DFT-r2SCAN run on Gd2 Pd1 Si3 (P6/mmm, No. 191) finished: ε″ (interband, 3 eV) = 14, ε″ (interband, 5 eV) = 10